First-principles data

We ran GGA-PBEsol on AuInSe2 in C2 and found that its bulk modulus B0 is 29 GPa.